{"compound": "BCl3 adsorbed on amorphous Al2O3 with 7.2 OH per nm²", "system": "coverage 0.90 per nm², intact", "method": "r2SCAN+rVV10", "remark": "not checked against measurements; one small patch, and a learned potential made the glass; the surface is metastable, as it has a lower form; a bond of the surface opens", "adsorbate binding energy E_b (more negative = stronger binding) [eV]": -1.87}
{"compound": "amorphous Si3N4 with surface densities of 4.3 NH2 and 4.3 NH per nm²", "system": "reaction N-H* + SiHCl3 → N-SiCl3* + H2, 1.16 nm² cell", "method": "HSE06-D3(BJ)//r2SCAN+rVV10", "remark": "not checked against measurements; its edge-sharing tetrahedra may be unusually reactive; one patch of a glass that a learned potential made; other bonds change too; the slab has a lower form", "reaction energy before product desorption, relative to the separated reactants [eV]": -1.26, "overall reaction energy, separated reactants to separated products [eV]": -1.15, "E_des of the gaseous product [eV]": 0.11}
{"compound": "beta-Ga2O3", "space_group": "C2/m, monoclinic", "system": "N_O defect, on the O site with 3 Ga neighbours at a mean 1.87 Å, net spin 0 μB at charge +1 and 1 μB at charge 0", "method": "r²SCAN", "configuration coordinate displacement ΔQ for the +1/0 transition [amu^½ Å]": 4.09, "peak atomic displacement for the +1/0 charge-state pair [angstrom]": 0.57}
{"compound": "InGaZnO4 in the amorphous phase", "system": "H atom (neighbours In at 1.89 Å (which has 5 O), In at 2.01 Å (4 O); nearest O at 2.58 and 2.60 Å) at an O vacancy holding two H (charge 0; as two H on metals; the missing O was bonded to 3 In and 1 Zn; nearest metals Zn at 1.9 Å, In at 2.2 Å, In at 2.2 Å, In at 2.3 Å and Zn at 3.0 Å)", "method": "HSE06 on r2SCAN geometries", "remark": "such values missed their lab check, which had only other elements; a learned potential made the glass", "²H quadrupole coupling constant C_Q [MHz]": 0.055, "EFG tensor asymmetry": 0.18}
{"compound": "HfN", "space_group": "Fm-3m, cubic", "system": "vacancy-mediated migration of Mo, on Hf's site, paired with a vacancy of Hf, rich limits set by the pure elements or spontaneous vacancies, ignoring other compounds", "method": "RPBE on r2SCAN geometries", "remark": "the same calculation in r2SCAN missed its lab check; diffusion in real samples may be far faster", "Hf-rich activation energy for diffusion via equilibrium vacancies [eV]": 4.50, "N-rich activation energy for diffusion via equilibrium vacancies [eV]": 3.73}
{"compound": "Si", "space_group": "Fd-3m, cubic", "system": "interstitial Cr at the perfect 60° dislocation, Burgers vector 1/2⟨110⟩, line along ⟨110⟩, glide plane (111), core structure: glide set, with a 5/7 ring and its core atoms paired along the line, one defect per 15.4 Å of line", "method": "r²SCAN", "remark": "this method missed its lab check", "segregation energy to the dislocation with E_F at VBM + 0.21 eV, sign chosen so that positive means attraction [eV]": 0.52, "segregation energy to the dislocation with E_F at VBM + 0.34 eV, sign chosen so that positive means attraction [eV]": 0.52}
{"compound": "GaF⁺ formation from gas-phase GaFCl (e⁻ + GaFCl → GaF⁺ + Cl + 2e⁻)", "method": "CCSD(T)//ωB97X-D3(BJ)", "remark": "not checked against measurements", "minimum energy thermochemically required for the reaction at 0 K [eV]": 12.41}
{"compound": "Si0.5Ge0.5(100)-(2×1), with one F on each dimer atom", "system": "etch step F2(g) → F (on a further Si) + F (on its neighbour Ge and a further Si), with the surface's Ge-Si parted (the first reaction of F2 near the Ge-Ge back bond of (*Ge)GeF3; once the site has reacted with 2 F2), 1.22 nm² cell", "method": "transition-state theory on HSE06-D3(BJ)//r2SCAN+rVV10", "remark": "r2SCAN+rVV10 missed its lab check on barriers; another bond may react more easily; one random arrangement of the alloy; the saddle may be that of another motion", "log10(rate/s⁻¹) per free site, from the gas at 1 Torr and 25 °C": 2.4, "log10(rate/s⁻¹) per free site, from the gas at 1 Torr and 250 °C": 2.8, "log10(rate/s⁻¹) per free site, from the gas at 1 Torr and 600 °C": 3.1}
{"compound": "cubic diamond (C)", "system": "Cl_C defect, charge +2, spin 1/2, about C3v symmetry, nucleus: C with 3 C at 1.48 Å and 1 Cl at 2.05 Å, with the most spin", "method": "DD-PBE0 on HSE06 geometries", "isotropic ¹³C hyperfine coupling constant [MHz]": 120, "dipolar ¹³C hyperfine coupling constant T (A∥ = a_iso + 2T) [MHz]": 70.3, "Voronoi atomic spin population ρ [electrons]": 0.563}
{"compound": "GeCl4 adsorbed on Ru(0001), with a full layer of H in fcc hollows", "system": "coverage 0.99 per nm², intact", "method": "r2SCAN+rVV10", "closest-contact distance between adsorbate Cl and surface Ru atoms not bonded to each other [angstrom]": 3.90, "largest Ge-Cl bond length change, adsorbed minus free molecule [angstrom]": 0.002}
{"compound": "GaAs", "system": "O_As–Si_Ga complex, charge 0, atom: O with 1 Si at 1.62 Å and 1 Ga at 1.97 Å, part of the defect", "method": "PBEsol ΔSCF on r2SCAN geometries", "remark": "such values missed their lab check; one k-point can split like atoms by about 0.3 eV; less sure, as charge may have moved towards the hole", "ΔE_B(O 1s) relative to O_As (q = +1) [eV]": -0.30}
{"compound": "wurtzite-structure AlN containing 12.5 at.% calcium and 12.5 at.% silicon relative to total cations", "system": "stress-free, one quasi-random Al36Ca6Si6N48 cell", "method": "PBEsol", "remark": "the same calculation in r2SCAN+rVV10 missed its lab check", "kt2 (electromechanical coupling) [%]": 7.5}
{"compound": "Zr(OH)3-OZr(OH)3 cluster model of ZrO2 at the second transition state of zirconium–oxygen bond scission by H2PO4⁻ in aqueous medium", "system": "3 further explicit waters, etchant at 1 mol/L, a path on which the metal first binds the new group; at this point: H transfer", "method": "ωB97M-V/SMD//B3LYP-D4", "bond order (Wiberg) of the Zr–O linkage to the departing fragment": 0.73, "IAO charge on the central Zr atom [e]": 1.80, "intrinsic atomic orbital (IAO) charge of the departing oxygen [e]": -0.85}
{"compound": "gas-phase dissociation FeCpCl(CO)2 → FeCpCl(CO) + CO", "method": "ωB97M-V//ωB97X-D3(BJ)", "remark": "not checked against measurements; a ground state's spin is unsure", "energy required to break the bond at T = 0 K [eV]": 0.79}
{"compound": "surface reaction TaCl5(ads) + SiH3(ads) → TaCl4(ads) + SiH3Cl(ads) on Si-terminated TaSi2(10-12)", "method": "harmonic transition-state theory on RPBE//rev-vdW-DF2", "remark": "the barrier may be far too high, as the path may not begin at the reactant's lowest pose; further bonds break past the saddle", "log10 of the forward rate constant in s⁻¹ at 200 °C, per site at unit coverages": 1.0, "log10 of the forward rate constant in s⁻¹ at 300 °C, per site at unit coverages": 3.1, "log10 of the forward rate constant in s⁻¹ at 400 °C, per site at unit coverages": 4.6, "log10 of the backward rate constant in site⁻¹ s⁻¹ at 300 °C and unit coverages": 2.0}
{"compound": "unsupported w-ZnO(10-10) film (P6_3mc, 6 cation layers)", "system": "2×1 cell, with 1 × (O added as a peroxide) on each face per 34 Å² cell", "method": "r2SCAN+rVV10", "remark": "not checked against measurements", "mean cation–anion bond length in cation layer 1 (numbered from the surface, average of the two faces) [angstrom]": 1.929, "mean cation–anion bond length in cation layer 2 (numbered from the surface, average of the two faces) [angstrom]": 1.969, "mean cation–anion bond length in cation layer 3 (numbered from the surface, average of the two faces) [angstrom]": 1.969}